DFT results

La2Ti2O5Te (P4/mmm) by PBE (remark: doubtful: it includes the strain energy of another functional's geometry) → formation enthalpy -2.52 eV/atom
alpha-AuTi₃ by EAM (force field) → Voigt–Reuss–Hill shear modulus 27.71 GPa, VRH-averaged elastic modulus E 76.50 GPa, second-order elastic constant C11 123.9 GPa, second-order elastic constant C12 98.30 GPa, second-order elastic constant C44 46.18 GPa, Poisson's ratio (Hill) 0.381
CaZr4O8 (R-3m) by PBEsol → density 4.498 g/cm³, average nearest-neighbor distance 2.150 Å, cell parameter a 6.375 Å, c 16.77 Å, mean bond length between the Zr site and its 6 nearest neighbours 2.150 Å
Cd₃S₂Se (#156), (10-10) biaxial strain, ε = -1% by Stillinger-Weber (force field) → cell volume per atom 25.4 Å^3/atom
AuK₅CSe (#160) by SevenNet-0 (machine-learned potential) → min. optical phonon freq. at Γ (imag. as negative) 31.67 cm^-1
AlInGa₂O₆ (aluminum indium gallium oxide) (#164) by PBE → theoretical band-gap energy 2.25 eV
IrNi3Si2 (P-3m1) by PET-OMat-S (machine-learned potential) → Voigt–Reuss–Hill shear modulus 63.86 GPa, VRH-averaged elastic modulus E 175.2 GPa, second-order elastic constant C11 355.3 GPa, second-order elastic constant C12 214.9 GPa, second-order elastic constant C13 144.5 GPa, second-order elastic constant C33 341.7 GPa
SrIn2 (P63/mmc), +2% uniaxial strain along [1-100] by PW91 → N(E) within ~0.2 eV of EF 0.180 states/eV per atom
L12 AlPt₃, [110] axis strained by +3%, remaining dimensions unchanged by PBEsol → average nearest-neighbor distance 2.736 Å, shortest center-to-vertex distance in the Al coordination polyhedron 2.736 Å, distance from aluminum to the furthest atom in its first coordination sphere 2.818 Å
WTi₂VS₈ (tungsten titanium vanadium sulfide) (#35) by r2SCAN → cell volume per atom 18.8 Å^3/atom
dolomite-type SrB2SnO6 (R-3), +3% biaxial strain in the (0001) plane by PBE (remark: without LO-TO splitting) → highest optical phonon frequency at Γ 1153 cm^-1
PbFCl-type SrFBr by HSE06@PBE → theoretical direct gap Eg,dir 6.402 eV
In₂NP (#26), +2% axial strain in the [100] direction by PBEsol → elastic strain energy 2.708 meV per atom, tension-positive uniaxial stress 2.161 GPa
Ge₅Si₃ (#8) by PBE → cell volume per atom 22.5 Å^3/atom
silver diphosphide (#14), applied [001]–[010] shear of +4.5% by SevenNet-0 (machine-learned potential) → min. optical phonon freq. at Γ (imag. as negative) 33.85 cm^-1
MgCd₂S₃ (magnesium cadmium sulfide) (#186), (10-10) biaxial strain, ε = -2% by LAK → theoretical band-gap energy 2.48 eV
AuSbMo₂O₈ (#3) by LDA → formation enthalpy -1.85 eV/atom
Ge₂Bi₂Te₅ (#160), -0.5% axial strain in the [1-100] direction by rev-vdW-DF2 → theoretical direct gap Eg,dir 0.352 eV
HfPtSi (hafnium platinum silicide) (#216), (110) biaxial strain, ε = -1% by GW (G₀W₀@PBE) → theoretical band-gap energy 1.57 eV
KScTi2O6 (Amm2) by HSEsol → theoretical direct gap Eg,dir 4.652 eV
CdHg₄Se₅ (cadmium mercury selenide) (#44) by Stillinger-Weber (force field) → bulk elastic modulus 52 GPa
Mo₄S₃Te₅ (#8) by HSE03 → theoretical direct gap Eg,dir 1.108 eV
Ga3Li (Pm-3m), -2.4% biaxial strain in the (111) plane by PET-OMAD-S (machine-learned potential) (remark: without LO-TO splitting) → highest optical phonon frequency at Γ 333 cm^-1
MgAl₂HfO₆ (magnesium aluminum hafnium oxide) (#123) by HSE06@PBE → theoretical band-gap energy 3.82 eV